r²SCAN predicts that a Zn atom (bonded to 3 O and 1 H; to 4 O without the defect; 1.97 Å from the defect) at an O vacancy holding two H (charge +2; as one H on metal and a hydroxyl; the missing O was bonded to 2 In, 1 Ga and 1 Zn; nearest metals Ga at 1.9 Å, Zn at 2.1 Å, In at 2.3 Å, In at 2.5 Å and Zn at 3.3 Å) in a-InGaZnO4 (cooling rate 3 K/ps) (remark: such values missed their lab check; a learned potential made the glass) has a ⁶⁷Zn quadrupolar coupling constant C_Q of -38.1 MHz and an asymmetry ηQ of the quadrupole coupling tensor of 0.73.